Computed values

Compound & System & Theory & Remark & Initial-state part of the O 1s shift (relative to O bonded to 2 O in gaseous O3) [eV] \\
\hline
TMS-functionalized α-cristobalite SiO2(101) with 2.4 O-TMS and 2.4 OH per nm² & O atom (in O3; bonded to O, and to C of the surface; accepting an H bond from O) of reacted O3 (turned into CH3O3 (with CH3 from the slab, on Si)), coverage 0.61 per nm² & r2SCAN ΔSCF on r2SCAN+rVV10 geometries & not checked against measurements; one of several forms of this termination; other products may be lower & -6.19 \\